Calculated properties

The (12-30) facet of LiGaGe6 [P61, No. 169] was studied in r2SCAN+rVV10 (remark: perhaps lowered by a distortion), where its surface energy equals 0.93 J m⁻².
The (10-17) facet of NaLuO2 [R-3m, No. 166] was studied in DFT (r2SCAN), where its surface energy equals 0.98 J m⁻².
Bi4Sn3Te4 [R-3m, No. 166] was studied in r2SCAN+rVV10, where its shear elastic modulus equals 6 GPa and its modulus of elasticity equals 18 GPa.
Within DFT (r2SCAN), the (100) facet of RuBe3 [I4/mmm, No. 139] is found to have a surface energy of 2.74 J m⁻².
Within DFT-PBEsol, TaNiB2 [Pnma, No. 62] is found to have a calculated Eg of 0.00 eV.
tungsten diselenide [P63/mmc, No. 194] (carriers: holes, per-atom: 0.1) was studied in DFT (r2SCAN), where its superconducting Tc at 0.1 holes/atom (r2SCAN) equals 5.2 K, its anisotropic Tc at a doping of 0.1 holes per atom (r2SCAN) equals 6.8 K, its r2SCAN λep at a hole doping of 0.1 h⁺/atom equals 0.75 and its logarithmic average phonon frequency ω_log at 0.1 holes per atom in r2SCAN equals 11.4 meV.
BaNi3P8 [Cmcm, No. 63] was studied in DFT (r2SCAN), where its calculated Eg equals 0.00 eV.
Within hybrid DFT (HSE06), K3NaSn4O6 [R3] is found to have a calculated Eg of 1.61 eV.
Within r2SCAN+rVV10, TlCu3In6GeSe13 [R3, No. 146] is found to have a shear elastic modulus of 16 GPa and a modulus of elasticity of 42 GPa.
Cu3Pa7O19 [C2, No. 5] was studied in r2SCAN+U, where its density ρ equals 7.96 g/cm³ and its energy above the convex hull of competing phases equals 39 meV per atom.
PtS2 [Fd-3m] was studied in r2SCAN+rVV10, where its density ρ equals 7.04 g/cm³, its energy above the convex hull of competing phases equals 12 meV per atom and its E_coh per atom equals 4.52 eV per atom. When PtS2 (P-3m1) is measured, the density is 7.66 g/cm³ (298 K) and the cohesive energy is 4.25 eV per atom (heats of formation).
Within r2SCAN+rVV10, with independent particles, Mn3Al2Si4 [I4/mmm] is found to have a k (film, λ = 365 nm) of 2.08 and a thin-film refractive index (n) at λ = 365 nm of 4.45.
ScCoSn [P-62m, No. 189] was studied in DFT (r2SCAN), where its volume per atom equals 17.5 Å^3/atom.
Within HISS, Cd2Si3Se4S4 [P-4, No. 81] is found to have a band gap calculated with HISS of 3.87 eV and a calculated difference between the lowest direct and fundamental band gaps (E_dir − Eg) in HISS of 0.00 eV.
Within hybrid DFT (HSE06), CuSbTeSe [P63mc] is found to have a volume per atom of 26.2 Å^3/atom.
Within DFT (r2SCAN), Cs2NdReN4 [Pmn21, No. 31] (remark: 4f moments left out) is found to have a net magnetization of 0.00 μ_B/atom.
Mg2ZnO3 [P-3m1] was studied in TASK, where its calculated Eg^dir − Eg (TASK) equals 0.08 eV.
LiMgTi2VC2O3 [R3m] was studied in DFT (r2SCAN), where its ΔEf equals -2.04 eV per atom.
Within r2SCAN+rVV10, the (001) facet of K2InGaSn4 [Cc, No. 9] (remark: may be polar) is found to have a surface energy of 0.57 J m⁻².
Within DFT (r2SCAN), Li5Si2B12 [Cmcm, No. 63] (without spin polarization) is found to have a volume per atom of 10.6 Å^3/atom.
Within Meep, on r2SCAN, TiMo3N4 [Fmm2, No. 42] (gap: HSE06, wavelength: 365, period: 100, width: 27, height: 150) is found to have a WGP extinction ratio at 365 nm of 54.2 dB and a WGP transmittance at 365 nm of 66 %.
Tl2AgGa3Al4S12 [P21, No. 4] (temperature: 150) was studied in DFT (r2SCAN), where its largest principal value of the r2SCAN BTE lattice thermal conductivity tensor at 150 K equals 0.86 W/mK, its isotopically pure average lattice thermal conductivity at 150 K (r2SCAN, BTE) equals 0.61 W/mK, its fractional four-phonon contribution to the inverse lifetime of heat-carrying phonons at 150 K from Boltzmann transport theory at the r2SCAN level equals 10.4 %, its Λ at κ_cum/κL = 0.5 (r2SCAN phonon BTE, 150 K) equals 4.2 nm, its r2SCAN-BTE κl ∥ a at 150 K equals 0.48 W/mK and its r2SCAN lattice thermal conductivity κL in the b direction at 150 K from the phonon Boltzmann equation equals 0.86 W/mK.
Within DFT (r2SCAN), VS2 [I-4m2] is found to have a net magnetization of 0.33 μ_B/atom.
Within DFT (r2SCAN), NiAs-type beryllium telluride [P63/mmc, No. 194] is found to have a ΔEf of 0.10 eV per atom.